Calculated properties

an isolated pair of neutral Ne and Cd atoms, lowest electronic state found by scalar-relativistic r2SCAN -> highest occupied orbital energy (1.8 Å apart) -4.91 eV, highest occupied orbital energy (2 Å apart) -5.16 eV, highest occupied orbital energy (2.2 Å apart) -5.35 eV, highest occupied orbital energy (2.4 Å apart) -5.50 eV, highest occupied orbital energy (2.6 Å apart) -5.61 eV, highest occupied orbital energy (2.8 Å apart) -5.69 eV
free pair of neutral neon and lead atoms, lowest electronic state found by scalar-relativistic r2SCAN -> highest occupied orbital energy (0.25 Å apart) -1.81 eV, highest occupied orbital energy (0.3 Å apart) -3.10 eV, highest occupied orbital energy (0.35 Å apart) -4.11 eV, highest occupied orbital energy (0.4 Å apart) -4.21 eV, highest occupied orbital energy (0.45 Å apart) -4.60 eV, highest occupied orbital energy (0.5 Å apart) -5.45 eV
an isolated pair of neutral Pd and Re atoms, lowest electronic state found by scalar-relativistic r2SCAN -> highest occupied orbital energy (1.5 Å apart) -3.81 eV, highest occupied orbital energy (1.6 Å apart) -4.01 eV, highest occupied orbital energy (1.8 Å apart) -4.48 eV, highest occupied orbital energy (2 Å apart) -4.43 eV, highest occupied orbital energy (2.2 Å apart) -4.47 eV
free pair of neutral silver and lanthanum atoms, lowest electronic state found by scalar-relativistic r2SCAN -> highest occupied orbital energy (2.4 Å apart) -3.04 eV
an isolated pair of neutral O and Lu atoms, lowest electronic state found by scalar-relativistic r2SCAN -> highest occupied orbital energy (0.5 Å apart) -3.86 eV, highest occupied orbital energy (0.6 Å apart) -2.92 eV, highest occupied orbital energy (0.7 Å apart) -3.28 eV, highest occupied orbital energy (0.8 Å apart) -2.37 eV, highest occupied orbital energy (0.9 Å apart) -2.98 eV, highest occupied orbital energy (1 Å apart) -3.21 eV
free pair of neutral fluorine and xenon atoms, lowest electronic state found by scalar-relativistic r2SCAN -> highest occupied orbital energy (0.2 Å apart) -2.68 eV, highest occupied orbital energy (0.25 Å apart) -3.02 eV, highest occupied orbital energy (0.3 Å apart) -3.63 eV, highest occupied orbital energy (0.35 Å apart) -1.25 eV, highest occupied orbital energy (0.4 Å apart) -2.20 eV, highest occupied orbital energy (0.45 Å apart) -2.31 eV
an isolated pair of neutral Rh and Pb atoms, lowest electronic state found by scalar-relativistic r2SCAN -> highest occupied orbital energy (0.4 Å apart) -5.16 eV, highest occupied orbital energy (0.45 Å apart) -4.65 eV, highest occupied orbital energy (0.5 Å apart) -5.15 eV, highest occupied orbital energy (0.6 Å apart) -3.49 eV, highest occupied orbital energy (0.7 Å apart) -2.40 eV, highest occupied orbital energy (0.8 Å apart) -3.23 eV
free pair of neutral phosphorus and copper atoms, lowest electronic state found by scalar-relativistic r2SCAN -> highest occupied orbital energy (0.2 Å apart) -4.08 eV, highest occupied orbital energy (0.25 Å apart) -4.75 eV, highest occupied orbital energy (0.3 Å apart) -4.25 eV, highest occupied orbital energy (0.35 Å apart) -3.49 eV, highest occupied orbital energy (0.4 Å apart) -6.41 eV, highest occupied orbital energy (0.45 Å apart) -6.34 eV
free pair of neutral zirconium and xenon atoms, lowest electronic state found by scalar-relativistic r2SCAN -> highest occupied orbital energy (2.4 Å apart) -2.90 eV, highest occupied orbital energy (2.6 Å apart) -2.95 eV, highest occupied orbital energy (2.8 Å apart) -3.00 eV, highest occupied orbital energy (3 Å apart) -3.05 eV, highest occupied orbital energy (3.25 Å apart) -3.09 eV
free pair of neutral oxygen and tellurium atoms, lowest electronic state found by scalar-relativistic r2SCAN -> highest occupied orbital energy (0.2 Å apart) -7.68 eV, highest occupied orbital energy (0.25 Å apart) -7.44 eV, highest occupied orbital energy (0.3 Å apart) -6.86 eV, highest occupied orbital energy (0.35 Å apart) -5.41 eV, highest occupied orbital energy (0.4 Å apart) -3.32 eV, highest occupied orbital energy (0.45 Å apart) -4.05 eV
free pair of neutral vanadium and niobium atoms, lowest electronic state found by scalar-relativistic r2SCAN -> highest occupied orbital energy (0.6 Å apart) -3.07 eV, highest occupied orbital energy (0.7 Å apart) -2.80 eV, highest occupied orbital energy (0.8 Å apart) -2.96 eV, highest occupied orbital energy (0.9 Å apart) -4.38 eV, highest occupied orbital energy (1 Å apart) -5.48 eV, highest occupied orbital energy (1.1 Å apart) -4.14 eV
free pair of neutral niobium and mercury atoms, lowest electronic state found by scalar-relativistic r2SCAN -> highest occupied orbital energy (2.4 Å apart) -3.57 eV, highest occupied orbital energy (2.6 Å apart) -3.58 eV, highest occupied orbital energy (2.8 Å apart) -3.59 eV
free pair of neutral zirconium and platinum atoms, lowest electronic state found by scalar-relativistic r2SCAN -> highest occupied orbital energy (1.4 Å apart) -3.07 eV, highest occupied orbital energy (1.5 Å apart) -3.21 eV, highest occupied orbital energy (1.6 Å apart) -3.33 eV, highest occupied orbital energy (1.8 Å apart) -3.54 eV, highest occupied orbital energy (2 Å apart) -3.81 eV
free pair of neutral sulfur and lead atoms, lowest electronic state found by scalar-relativistic r2SCAN -> highest occupied orbital energy (1.3 Å apart) -4.35 eV, highest occupied orbital energy (1.4 Å apart) -4.63 eV, highest occupied orbital energy (1.5 Å apart) -4.94 eV, highest occupied orbital energy (1.6 Å apart) -5.26 eV, highest occupied orbital energy (1.8 Å apart) -5.86 eV, highest occupied orbital energy (2 Å apart) -6.28 eV
an isolated pair of neutral Sc and Re atoms, lowest electronic state found by scalar-relativistic r2SCAN -> highest occupied orbital energy (1.3 Å apart) -3.79 eV, highest occupied orbital energy (1.4 Å apart) -3.24 eV, highest occupied orbital energy (1.5 Å apart) -2.88 eV, highest occupied orbital energy (1.6 Å apart) -3.60 eV, highest occupied orbital energy (1.8 Å apart) -3.36 eV, highest occupied orbital energy (2 Å apart) -3.48 eV
an isolated pair of neutral V and La atoms, lowest electronic state found by scalar-relativistic r2SCAN -> highest occupied orbital energy (2.2 Å apart) -3.48 eV
an isolated pair of neutral H and Os atoms, lowest electronic state found by scalar-relativistic r2SCAN -> highest occupied orbital energy (0.07 Å apart) -4.92 eV, highest occupied orbital energy (0.1 Å apart) -4.94 eV, highest occupied orbital energy (0.125 Å apart) -4.91 eV, highest occupied orbital energy (0.15 Å apart) -5.28 eV, highest occupied orbital energy (0.2 Å apart) -5.27 eV, highest occupied orbital energy (0.25 Å apart) -5.29 eV
an isolated pair of neutral H and Kr atoms, lowest electronic state found by scalar-relativistic r2SCAN -> highest occupied orbital energy (1.2 Å apart) -2.42 eV, highest occupied orbital energy (1.3 Å apart) -2.69 eV, highest occupied orbital energy (1.4 Å apart) -3.10 eV, highest occupied orbital energy (1.5 Å apart) -3.60 eV, highest occupied orbital energy (1.6 Å apart) -4.14 eV, highest occupied orbital energy (1.8 Å apart) -5.14 eV
free pair of neutral zinc and lutetium atoms, lowest electronic state found by scalar-relativistic r2SCAN -> highest occupied orbital energy (0.8 Å apart) -4.36 eV, highest occupied orbital energy (0.9 Å apart) -3.75 eV, highest occupied orbital energy (1 Å apart) -3.34 eV, highest occupied orbital energy (1.1 Å apart) -3.06 eV, highest occupied orbital energy (1.2 Å apart) -3.88 eV, highest occupied orbital energy (1.3 Å apart) -3.91 eV
an isolated pair of neutral Ne and Te atoms, lowest electronic state found by scalar-relativistic r2SCAN -> highest occupied orbital energy (1.1 Å apart) -5.04 eV, highest occupied orbital energy (1.2 Å apart) -4.99 eV, highest occupied orbital energy (1.3 Å apart) -5.00 eV, highest occupied orbital energy (1.4 Å apart) -5.05 eV, highest occupied orbital energy (1.5 Å apart) -5.11 eV, highest occupied orbital energy (1.6 Å apart) -5.19 eV
free pair of neutral oxygen and palladium atoms, lowest electronic state found by scalar-relativistic r2SCAN -> highest occupied orbital energy (1.1 Å apart) -4.94 eV, highest occupied orbital energy (1.2 Å apart) -5.10 eV, highest occupied orbital energy (1.3 Å apart) -5.26 eV, highest occupied orbital energy (1.4 Å apart) -5.36 eV, highest occupied orbital energy (1.5 Å apart) -5.41 eV, highest occupied orbital energy (1.6 Å apart) -5.44 eV
free pair of neutral chromium and iron atoms, lowest electronic state found by scalar-relativistic r2SCAN -> highest occupied orbital energy (0.5 Å apart) -4.51 eV, highest occupied orbital energy (0.6 Å apart) -4.04 eV, highest occupied orbital energy (0.7 Å apart) -4.12 eV, highest occupied orbital energy (0.8 Å apart) -4.27 eV, highest occupied orbital energy (0.9 Å apart) -3.36 eV, highest occupied orbital energy (1 Å apart) -3.38 eV
free pair of neutral silver and cadmium atoms, lowest electronic state found by scalar-relativistic r2SCAN -> highest occupied orbital energy (1.4 Å apart) -3.59 eV, highest occupied orbital energy (1.5 Å apart) -3.72 eV, highest occupied orbital energy (1.6 Å apart) -3.80 eV, highest occupied orbital energy (1.8 Å apart) -3.93 eV, highest occupied orbital energy (2 Å apart) -4.04 eV, highest occupied orbital energy (2.2 Å apart) -4.13 eV
free pair of neutral lanthanum and osmium atoms, lowest electronic state found by scalar-relativistic r2SCAN -> highest occupied orbital energy (1.5 Å apart) -2.85 eV, highest occupied orbital energy (1.6 Å apart) -3.00 eV, highest occupied orbital energy (1.8 Å apart) -3.42 eV, highest occupied orbital energy (2 Å apart) -3.33 eV